Calculated properties

Within GGA-PBEsol, trigonal InAl7N8 in P3m1 ((10-10) biaxial strain, ε = -1%) is found to have a volume of 11 Å³/atom.
tetragonal PbFe2HfO6 in P4/mmm (at a pressure of 6 GPa) was studied in SCAN, where its density of states within about 0.2 eV of the Fermi level equals 0.431 states/eV per atom and its spin polarisation near the Fermi level equals -49.83 %.
Within GGA-PBEsol, orthorhombic HgGeSe2 in Pmn21 is found to have a volume of 23 Å³/atom.
Within SevenNet-l3i5+D3(BJ) (machine-learned potential), monoclinic NaMnO2 in P2/c ((010) biaxial strain, ε = -2.4%) is found to have an energy relative to the unstrained cell of 9.151 meV/atom and a mean in-plane stress, positive in tension of -5.656 GPa.
AuCu2Sn in Amm2 was studied in PET-OMat-S (machine-learned potential), where its lowest optical phonon at the zone centre (negative if imaginary) equals 24.68 cm⁻¹.
Within GW (G0W0 from PBE), trigonal WMoSe2Te2 in P3m1 (-1.5% axial strain in the [11-20] direction) is found to have a calculated smallest direct gap of 1.582 eV.
Within GGA-PBE, trigonal TiW2 in P-3m1 is found to have a calculated band gap of 0.0 eV.
monoclinic CdMnS2 in C2/m ((001) biaxial strain, ε = +3%) was studied in GGA-PBE, where its net magnetic moment equals 0.0 μB/atom.
Within GGA-PBEsol, hexagonal InGaAs2 in P63mc (at a pressure of 2 GPa) is found to have a lattice constant a of 3.981 Å, a lattice constant c of 13.31 Å, a density of 6.079 g/cm³, a mean distance to the nearest neighbour of 2.481 Å and a mean distance from the As site to its first shell of neighbours of 2.532 Å.
Within GGA-PBEsol, SrTiO3 in P4mm (at 5 GPa) (remark: doubtful) is found to have a shortest distance from Sr to its first shell of neighbours of 2.726 Å and a longest distance from Sr to its first shell of neighbours of 2.737 Å.
rhombohedral BiGaS3 in R3c was studied in PBEsol+D3, where its volume equals 21 Å³/atom.
orthorhombic Li2SrTaNbO7 in Cmcm was studied in GGA-PBE (remark: doubtful: it includes the strain energy of another functional's geometry), where its energy relative to the I4mm order equals 0.210 meV/atom.
rhombohedral CuAsF4 in R-3m (lattice parameters set to CuSbF4 values) was studied in r²SCAN, where its calculated smallest direct gap equals 0.853 eV.
When CrBr3 (R-3) is measured, a = 6.308, c = 18.35 Å (hexagonal axes) and the density is 4.63 g/cm³. Within rev-vdW-DF2, rhombohedral CrBr3 in R-3 is found to have a lattice constant a of 6.322 Å, a lattice constant c of 18.22 Å, a density of 4.609 g/cm³ and a mean distance to the nearest neighbour of 2.503 Å.
MnCo3PbGe3 in R3 (on the lattice of MnCo3PbSi3) was studied in optB88-vdW, where its density of states within about 0.2 eV of the Fermi level equals 0.627 states/eV per atom, its spin polarisation near the Fermi level equals -54.82 % and its largest spin moment on one atom equals 1.592 μB.
Within r2SCAN+D3(BJ), tetragonal LiOH in P4/nmm ((001) in-plane biaxial strain of +2%, no out-of-plane cell relaxation) is found to have a mean electron effective mass of 0.67 m_e.
triclinic PtSSe in P1 was studied in DFT-LDA, where its density of states within about 0.4 eV of the Fermi level equals 0.208 states/eV per atom.
tetragonal ZrSiSe in P4/nmm (lattice parameters set to ZrSiTe values) was studied in PBE+D3(BJ), where its mean distance to the nearest neighbour equals 2.761 Å and its mean distance from the Se site to its 4 nearest neighbours equals 2.828 Å.
Within GGA-PBE, trigonal GaTaCGe in P3m1 (lattice parameters set to GaVCGe values) is found to have a mean distance to the nearest neighbour of 2.162 Å and a mean distance from the Ta site to its first shell of neighbours of 2.021 Å.
rhombohedral LaBiAl2O6 in R32 ((0001) in-plane biaxial strain of +1.5%, no out-of-plane cell relaxation) was studied in GGA-PBE, where its mean distance to the nearest neighbour equals 2.049 Å, its shortest distance from Al to its first shell of neighbours equals 1.943 Å and its longest distance from Al to its first shell of neighbours equals 1.957 Å.
Within HSE, rhombohedral La2PbSnO6 in R-3 ((0001) biaxial strain, ε = -1%) is found to have a calculated smallest direct gap of 4.125 eV.
triclinic BPO4 in P1 ((001) biaxial strain, ε = -3%) was studied in GGA-PBEsol, where its hole mass (harmonic mean over directions) equals 4.116 m_e, its energy relative to the unstrained cell equals 9.511 meV/atom and its mean in-plane stress, positive in tension equals -5.198 GPa.
monoclinic InGa2N3 in Cm ((001) biaxial strain, ε = -1.5%) was studied in PET-OMat-S (machine-learned potential), where its energy relative to the unstrained cell equals 6.155 meV/atom and its mean in-plane stress, positive in tension equals -5.098 GPa.
trigonal Fe3CoNi2 in P3m1 was studied in MS2 (remark: doubtful: it includes the strain energy of another functional's geometry), where its formation energy equals 0.1 eV/atom.
Within PET-MAD-S 1.6 (machine-learned potential), tetragonal V2CN in P4/mmm is found to have a formation energy of -0.9 eV/atom.
Within MACE-MPA-0 (machine-learned potential), tetragonal Ti2HF in P-4m2 (remark: doubtful: it relaxed to a cell whose proportions differ from the given one's by over 8%) is found to have a bulk modulus of 131 GPa.
Within GGA-PBEsol, zinc-blende AlP (uniaxial ε_[110] = +1.6%, ε⊥ = 0) is found to have a mean distance to the nearest neighbour of 2.375 Å, a shortest distance from Al to its first shell of neighbours of 2.375 Å and a longest distance from Al to its first shell of neighbours of 2.385 Å.
Within GGA-PBE, hexagonal KCo2Hg9 in P6/mmm is found to have a lattice constant a of 9.090 Å, a lattice constant c of 4.222 Å, a density of 10.79 g/cm³ and a mean distance to the nearest neighbour of 2.874 Å.
Within GGA-PBE, cubic BaCaZr2O6 in Fm-3m is found to have a calculated smallest direct gap of 3.276 eV.
CuPt-ordered InGaSb2 in R3m (-1% uniaxial strain along [11-20]) was studied in PBE+D3 (remark: doubtful: it includes the strain energy of another functional's geometry), where its energy relative to the unstrained cell equals 2.368 meV/atom.
Within SCAN, trigonal Ga2AlP2As in P3m1 is found to have a formation energy of -0.5 eV/atom.
trigonal Ga4Al2P3As3 in P3m1 (-1% axial strain in the [11-20] direction) was studied in HSE06@PBE, where its calculated smallest direct gap equals 1.593 eV.